DFT results

Compound, Symmetry, Case, Method, Remark, Result
Au3Hf2Rh, P4mm, +1% uniaxial strain parallel to [110], SevenNet-0 (machine-learned potential), without LO-TO splitting, top zone-centre optical mode 161 cm-1
AsBr2Cl4K2Na, I4/mmm, -, MS-B86bl, doubtful, directional harmonic mean hole mass ⟨1/m_h*⟩⁻¹ 2.785 m₀
CaZn4Si3, P4/mmm, -, PET-OMat-S (machine-learned potential), -, bulk modulus B_0 67 GPa
LaNRu2Si2, I4/mmm, -, vdW-DF2, -, calculated bandgap 0.00 eV
Mg6O7Zn, R-3m, under 4 GPa, DFT (PBEsol), -, "minimum optical phonon frequency ω_min at the Γ point (imaginary modes negative) 95.90 cm-1; lattice thermal conductivity at room temperature, averaged over x, y and z 19.45 W/(m·K); κ_L perpendicular to c at room temperature 23.37 W/(m·K); lattice thermal conductivity κ_L along c at room temperature 11.61 W/(m·K); average lattice thermal conductivity of the isotopically pure crystal at room temperature 20.87 W/(m·K)"
In3GaAl2N6, P3m1, -, optPBE-vdW, -, directional harmonic mean hole mass ⟨1/m_h*⟩⁻¹ 0.342 m₀; G_H 71.32 GPa; modulus of elasticity (Hill average) 183.7 GPa; C11 241.3 GPa; C12 95.22 GPa
Po2Rb3TaTe2, Fmm2, -, DFT (PBEsol), doubtful, ε(0) 8.7
AgAu2InSn2, R3m, -, hybrid DFT (HSE06), -, calculated bandgap 0.00 eV